{"compound": "pristine Co(0001)", "system": "surface Co atom (bonded to 9 Co, and to Cl and Ti of the adsorbate; 0.1 Å above the adsorbate-free surface's top heavy atom; one of 2 alike) beside the adsorbed product of the step TiCl3* → TiCl2* + Cl* (earlier: TiCl4 dissociates at its bond to Cl), surface coverage 1.19 nm⁻²", "method": "r2SCAN ΔSCF on r2SCAN+rVV10 geometries", "remark": "its lab check passed, but had no case like this; its calibration, in a metal, may not carry over; the product may have lower forms; about the mean of a spin-split line", "binding energy of the Co 2p3/2 photoemission line (zero at the Fermi level, calibrated using one measured line) [eV]": 778.32}